Computed values

At the DFT (r2SCAN) level, TlSr₂Si₂ (Cmmm) shows a heat of formation of -0.47 eV atom⁻¹. At the DFT (r2SCAN) level, SnBa₂ (Fm3̄m) shows a heat of formation of -0.72 eV atom⁻¹. When Mg2SiO4 (forsterite, Pnma) is measured, the formation enthalpy is -2174.4 kJ/mol (298 K, assessed for consistency with phase equilibria). According to DFT (r2SCAN), Mg₂SiO₄ (I4̄2d) has a heat of formation of -3.02 eV atom⁻¹. At the DFT (r2SCAN) level, ordered Sr₀.₅Ca₀.₅ZnSi (P3̄m1) shows a heat of formation of -0.52 eV atom⁻¹. At the DFT (r2SCAN) level, Na5Os3O12 (P31m) shows a heat of formation of -1.46 eV atom⁻¹. At the r2SCAN+U+rVV10 level, K3TlMn2Cl9 (P-3m1) shows a heat of formation of -1.71 eV atom⁻¹. Experimentally, Na3Sb (P63/mmc) has a formation enthalpy of -47.2 kcal/mol (Na3Bi type, 298 K). At the r2SCAN+rVV10 level, hexagonal Na3Sb (P63/mmc) shows a heat of formation of -0.56 eV atom⁻¹. At the r2SCAN+rVV10 level, AuAsS₄ (P1̄) shows a heat of formation of 0.01 eV atom⁻¹. According to DFT (r2SCAN), Y8Ru3Pt2 (Cmmm) has a heat of formation of -0.62 eV atom⁻¹. According to r2SCAN+U, ordered Sr₀.₅Ca₃.₅Co₃FeO₁₂ (Amm2) has a heat of formation of -1.96 eV atom⁻¹. At the DFT (r2SCAN) level, Ag₂H₂F₅ (C2/m) shows a heat of formation of -1.41 eV atom⁻¹. At the DFT (r2SCAN) level, CoVB (Pmma) shows a heat of formation of -0.56 eV atom⁻¹. At the DFT (r2SCAN) level, AlMgBa₂ (Imm2) shows a heat of formation of -0.09 eV atom⁻¹. According to r2SCAN+U, NaLi2MnO4 (Pmn21) has a heat of formation of -1.93 eV atom⁻¹. According to DFT (r2SCAN), Ti2Au2In (P4/mbm) has a heat of formation of -0.38 eV atom⁻¹. According to DFT (r2SCAN), InPd₅Y₁₂ (Immm) has a heat of formation of -0.61 eV atom⁻¹. At the DFT (r2SCAN) level, Ca₁₀P₆O₂₄S (P3̄) shows a heat of formation of -3.12 eV atom⁻¹. According to DFT (r2SCAN), Nb9Mn4Ge (I4/mcm) has a heat of formation of -0.13 eV atom⁻¹. At the r2SCAN+U level, YbUB₂O₆ (R3̄) shows a heat of formation of -3.18 eV atom⁻¹. According to r2SCAN+rVV10, Sn₂TlCsF₆ (Amm2) has a heat of formation of -2.48 eV atom⁻¹. According to r2SCAN+rVV10, C₆H₁₅Cl₃N₃P₃ (P1̄) has a heat of formation of -0.28 eV atom⁻¹. At the DFT (r2SCAN) level, Co₉Si₄B₂ (I4̄2m) shows a heat of formation of -0.34 eV atom⁻¹. According to r2SCAN+U, MoNb₂Sr₃O₉ (P3̄m1) has a heat of formation of -3.06 eV atom⁻¹. At the DFT (r2SCAN) level, BaYPdS3 (Cmcm) shows a heat of formation of -1.85 eV atom⁻¹. According to DFT (r2SCAN), AuPd₂Y₂ (P4/mbm) has a heat of formation of -0.91 eV atom⁻¹. At the DFT (r2SCAN) level, melilite-type MgCa₂Ge₂O₇ shows a heat of formation of -2.57 eV atom⁻¹. According to r2SCAN+rVV10, C₁₇H₁₉IN₂O (P1̄) has a heat of formation of -0.07 eV atom⁻¹. According to DFT (r2SCAN), CoFeP (P6̄2m) has a heat of formation of -0.42 eV atom⁻¹. At the r2SCAN+U level, Rb4CuPu3O12 (P1) shows a heat of formation of -2.28 eV atom⁻¹. At the DFT (r2SCAN) level, Co5IrPt6 (Immm) shows a heat of formation of -0.10 eV atom⁻¹. When Ni5Sb2 (C2) is measured, the formation enthalpy is -152 kJ/mol. According to DFT (r2SCAN), Ni5Sb2 (C2/m) has a heat of formation of -0.12 eV atom⁻¹. At the DFT (r2SCAN) level, In₂Au₂Ba (C2/m) shows a heat of formation of -0.62 eV atom⁻¹.